## Co(CH2CHCH2)(CO)3/H2O thermal ALD process for Co on Co(0001), doses: 10 Pa for 2 s then 100 Pa for 10 s, with 5 s purges
a mean-field microkinetic model on r2SCAN+rVV10//rev-vdW-DF2 (worse than guessing on published processes) results
remark: this model missed its lab check; the model has no sink for the precursor's carbon, so any that stays limits growth; saturation is unsure, as dense layers rebuild the surface; no growth of Co, with solid C favoured; that may be false, as this functional puts deposition too far uphill
net Co growth per cycle at 100 °C: 0.00 atoms/nm²

## thermal AB-cycle ALD of CoSi2 (A = CoH(PF3)4, B = SiH4) on Co/Si-terminated CoSi2(110), doses: 10 Pa for 2 s then 100 Pa for 10 s, with 5 s purges
a mean-field microkinetic model on rev-vdW-DF2 (worse than guessing on published processes) results
remark: this model missed its lab check; growth from the precursor alone may be false; some by-products' volatility is assumed; no growth of CoSi2; that may be false, as this functional puts deposition too far uphill
net Co growth per cycle at 300 °C: 0.0069 atoms/nm²
net Si growth per cycle at 300 °C: 0.014 atoms/nm²
net Co growth per cycle at 400 °C: 0.015 atoms/nm²
net Si growth per cycle at 400 °C: 0.030 atoms/nm²